Calculated properties

Compound	Functional	Remark	Result
a-Si–B–O–N (39.2 at.% Si, 2.5 at.% B, 10.5 at.% O and 47.8 at.% N)	r2SCAN with HSE06's shift	a learned potential made the glass	theoretical Tauc band gap 4.70 eV; refractive index at 633 nm 1.950
a-Ti$_{18.7}$Nb$_{12.5}$O$_{68.8}$	r2SCAN+rVV10	a learned potential made the glass	mass density 4.216 g/cm3; modulus of elasticity 106 GPa; mean coordination of the cations 5.67; average bond length 1.950 Å; formation energy per atom (E$_{form}$) -3.09 eV per atom
a-SiB$_{2.125}$N$_{3.125}$ (mass density 3.116 g cm⁻³)	r2SCAN+rVV10	a learned potential made the glass	modulus of elasticity 363 GPa; average bond length 1.611 Å; formation energy per atom (E$_{form}$) -0.879 eV per atom; p 8.3 GPa
a-AsTe$_{9}$	r2SCAN with HSE06's shift	a learned potential made the glass	refractive index at 1550 nm 4.922
a-Ge$_{31}$Ba$_{3.4}$O$_{65.5}$	r2SCAN with HSE06's shift	a learned potential made the glass	theoretical Tauc band gap 4.61 eV; refractive index at 633 nm 1.677
amorphous As5S50Te45	r2SCAN meta-GGA	a learned potential made the glass	DC dielectric constant 22.1
a-Al–Ca–Sr–Si–O–N (21.8 at.% Al, 11.9 at.% Ca, 10.4 at.% Sr, 3.3 at.% Si, 34.1 at.% O and 18.4 at.% N)	r2SCAN meta-GGA	a learned potential made the glass	DC dielectric constant 11.1
a-Si–B–O–N (30.8 at.% Si, 10.3 at.% B, 22.4 at.% O and 36.5 at.% N)	r2SCAN+rVV10	a learned potential made the glass	mass density 2.620 g/cm3; modulus of elasticity 156 GPa; mean coordination of the cations 3.72; average bond length 1.648 Å; formation energy per atom (E$_{form}$) -1.62 eV per atom